| compound | symmetry | system | observed | theory | remark | result |
|---|---|---|---|---|---|---|
| KAlAs2S5 | C2 | - | - | HSE06 | - | computed band gap 3.25 eV |
| AsCuHg2Se4 | Cm, No. 8 | - | - | HSE06 | - | computed band gap 1.48 eV |
| CrOF | Cmcm | - | - | r²SCAN+rVV10 | the magnetic order is undecided | largest atomic moment 2.42 μB; magnetisation 0.98 T; lead of parallel spins over the best other order 0.0 meV per magnetic atom |
| MoO4P | Cmcm, No. 63 | - | - | r²SCAN+U | - | computed least direct gap 3.81 eV |
| Hf4Sn3Te3S8 | P3 | - | - | r²SCAN+rVV10 | - | net magnetic moment 0.00 μB per atom |
| thallium(III) fluoride | Pnma, No. 62 | - | - | HSE06 | - | computed least direct gap 3.33 eV |
| BaCN2 | I4/mcm | - | BaCN2 (orthorhombic, Pn21a or Pnma): density 3.11 g/cm³ (single crystal, X-ray density, X-ray diffraction) | HSE06 | - | computed least direct gap 4.02 eV; density 4.50 g/cm³; energy above competing phases 31 meV/atom |
| Ga3Ge4Pt3 | Im-3m, No. 229 | without spin polarization | - | r²SCAN+rVV10 | - | formation energy -0.35 eV per atom |